Al9 Ba1 Cu2 in I4<sub>1</sub>/amd; r2SCAN; product of resistivity and electron mean free path along the least favourable axis 20.5 ×10⁻¹⁶ Ω m²
Co4 Ir1 Ta1 in F-43m; r2SCAN; avg. Bader vol. (Ta) 12.9 Å³; avg. Bader vol. (Co) 10.6 Å³; avg. Bader vol. (Ir) 18.6 Å³